Crystal  Case  Theory  Remark  Energy relative to the polar Pca21 film [meV per formula unit]
antipolar orthorhombic (Pbca) HfO2 with Ba on 6.25% of the cation sites and compensating vacancies on 3.12% of the O sites  clamped to the polar phase's (001) plane at +2% biaxial strain, in its own lowest orientation, one quasi-random Hf30Ba2O62 cell  r²SCAN  not checked against measurements  -35.7
tetragonal P42/nmc Hf0.5Zr0.5O2 with Sr substituting 3.12% of the cation sites and charge-compensating vacancies on 1.56% of the O sites  on a (111) polar-phase template at +1% epitaxial strain, in its own energetically favored orientation, one Zr16Hf15SrO63 quasirandom configuration  r²SCAN  the same calculation in r2SCAN+rVV10 missed its lab check  34.8
tetragonal (P42/nmc) Hf0.5Zr0.5O2 with Be on 3.12% of the cation sites and compensating vacancies on 1.56% of the O sites  clamped to the polar phase's (111) plane at -2% biaxial strain, in its own lowest orientation, one quasi-random Zr16Hf15BeO63 cell  GGA-PBEsol  the same calculation in r2SCAN+rVV10 missed its lab check; the tetragonal cell is distorted, and is tetragonal only on average  -5.4